Simulation summary

Ta2Si2N5 (space group P63/mmc) by DFT (r2SCAN) → crystallographic density Dx 8.37 g/cm^3, energy above the lowest-energy combination of other phases 79 meV per atom, crystal binding energy relative to isolated atoms 6.69 eV per atom, total DOS at the Fermi energy 0.24 per eV per atom
NaLi2Hg2Zn7In3S15 (space group Cm) by DFT (r2SCAN) → crystallographic density Dx 4.66 g/cm^3, crystal binding energy relative to isolated atoms 3.13 eV per atom